r2SCAN+rVV10 gives La2PbCl8 (space group C2/m, No. 12) a shortest La–Cl distance of 2.83 Å and a shortest Pb–Cl distance of 2.91 Å. r²SCAN gives BaLa2Ag3 (space group P4/mmm) a shortest La–Ag distance of 3.21 Å and a shortest Ba–Ag distance of 3.61 Å. r²SCAN predicts that Np4SrO12 (space group C2/m, No. 12) has a shortest Np–O distance of 1.89 Å and a shortest Sr–O distance of 2.65 Å. r2SCAN+rVV10 gives ThHg2Rb2I6 (space group C2/m, No. 12) a shortest Th–I distance of 3.07 Å, a shortest Rb–I distance of 3.63 Å and a shortest Hg–I distance of 3.72 Å. r²SCAN gives IrK3F8 (space group I4/mmm, No. 139) a shortest Ir–F distance of 2.01 Å and a shortest K–F distance of 2.66 Å. r²SCAN gives Na2CuCO7S (space group P21/m, No. 11) a shortest C–O distance of 1.24 Å, a shortest S–O distance of 1.46 Å, a shortest Cu–O distance of 1.98 Å and a shortest Na–O distance of 2.29 Å. r2SCAN+U predicts that Pu3I3Cl5 (space group P-62m, No. 189) has a shortest Pu–Cl distance of 2.82 Å and a shortest Pu–I distance of 3.12 Å. r²SCAN predicts that Ca6MgAu2 (space group Immm) has a shortest Mg–Au distance of 2.98 Å, a shortest Ca–Au distance of 2.99 Å and a shortest Ca–Mg distance of 3.44 Å. r²SCAN gives TlCoTaS3 (space group P21/m) a shortest Co–S distance of 2.25 Å, a shortest Ta–S distance of 2.39 Å and a shortest Tl–S distance of 3.10 Å. r2SCAN+rVV10 gives C13H17BCl2N2 (space group Cc, No. 9) a shortest C–H distance of 1.08 Å, a shortest C–N distance of 1.35 Å, a NN C–C separation of 1.36 Å, a shortest C–B distance of 1.60 Å and a shortest B–Cl distance of 1.92 Å. r2SCAN+rVV10 predicts that C10H12CdN10O4S2 (space group P21/c, No. 14) has a shortest Cd–N distance of 2.26 Å. r²SCAN predicts that Au3Mg2Sr (space group Cmcm, No. 63) has a shortest Mg–Au distance of 2.65 Å, a NN Au–Au separation of 2.74 Å and a shortest Sr–Au distance of 3.18 Å. r2SCAN+U predicts that PaCr2SrO8 (space group I-4m2, No. 119) has a shortest Cr–O distance of 1.69 Å, a shortest Pa–O distance of 2.24 Å and a shortest Sr–O distance of 2.41 Å. r2SCAN+rVV10 predicts that KAs4O6At (space group P6/mmm, No. 191) has a shortest As–O distance of 1.81 Å, a shortest K–O distance of 3.08 Å and a shortest As–At distance of 3.65 Å. r²SCAN gives RhIr2 (space group P4/mmm) a shortest Rh–Ir distance of 2.70 Å and a NN Ir–Ir separation of 2.71 Å. r²SCAN predicts that Zn6Cu3Mn (space group P21/m, No. 11) has a shortest Cu–Zn distance of 2.58 Å, a NN Zn–Zn separation of 2.60 Å and a NN Mn–Mn separation of 2.63 Å. r2SCAN+rVV10 predicts that Na4Au2BiSb (space group Amm2) has a shortest Au–Sb distance of 2.68 Å, a shortest Au–Bi distance of 2.76 Å, a shortest Na–Sb distance of 3.14 Å and a shortest Na–Bi distance of 3.15 Å. r2SCAN+rVV10 gives Li2FrI3 (space group P-4m2, No. 115) a shortest Li–I distance of 2.75 Å and a shortest Fr–I distance of 3.95 Å. r²SCAN gives Zn3AuTi4 (space group Pmma, No. 51) a shortest Ti–Zn distance of 2.78 Å and a shortest Au–Zn distance of 2.80 Å. r2SCAN+rVV10 predicts that C9H14ClN3O3 (space group P21, No. 4) has a shortest H–O distance of 0.98 Å, a shortest H–N distance of 1.02 Å, a shortest C–H distance of 1.08 Å, a shortest C–O distance of 1.23 Å, a shortest C–N distance of 1.31 Å and a shortest H–Cl distance of 2.04 Å. r²SCAN gives SnPd6Sr2B (space group R-3m, No. 166) a shortest Pd–B distance of 2.09 Å, a shortest Pd–Sn distance of 2.68 Å and a shortest Sr–Pd distance of 3.12 Å. r2SCAN+rVV10 gives ordered Sn0.5Ge0.5Se (space group P21/m, No. 11) a shortest Ge–Se distance of 2.70 Å and a shortest Sn–Se distance of 2.85 Å. r²SCAN gives NbSc5C4 (space group C2/m, No. 12) a shortest Sc–C distance of 2.23 Å and a shortest Nb–C distance of 2.28 Å. r²SCAN predicts that Pd5Sr (space group P6/mmm, No. 191) has a NN Pd–Pd separation of 2.69 Å and a shortest Sr–Pd distance of 3.13 Å. r2SCAN+U gives K2NpI2Cl4 (space group I4/mmm) a shortest Np–Cl distance of 2.58 Å, a shortest Np–I distance of 3.04 Å and a shortest K–I distance of 3.74 Å. r2SCAN+rVV10 predicts that AuNaKP (space group P21/m, No. 11) has a shortest Au–P distance of 2.41 Å, a shortest Na–P distance of 2.96 Å and a shortest K–P distance of 3.19 Å. r2SCAN+rVV10 gives C11H13BrN2O2S2 (space group P-1, No. 2) a shortest C–Br distance of 1.91 Å. r2SCAN+rVV10 gives Na3TeCl7 (space group Cm, No. 8) a shortest Te–Cl distance of 2.43 Å and a shortest Na–Cl distance of 2.58 Å. r2SCAN+rVV10 gives RuCaCl6 (space group C2/m, No. 12) a shortest Ru–Cl distance of 2.33 Å and a shortest Ca–Cl distance of 2.74 Å. r²SCAN gives HfFe4Sn (space group F-43m) a NN Fe–Fe separation of 2.47 Å, a shortest Fe–Sn distance of 2.93 Å and a shortest Hf–Fe distance of 2.93 Å. r2SCAN+U+rVV10 gives MnAg2SrBr8 (space group P2/m, No. 10) a shortest Mn–Br distance of 2.57 Å, a shortest Ag–Br distance of 2.69 Å and a shortest Sr–Br distance of 2.97 Å. r²SCAN predicts that Rh2NiCr (space group Pmmm, No. 47) has a shortest Ni–Rh distance of 2.60 Å and a shortest Cr–Rh distance of 2.61 Å.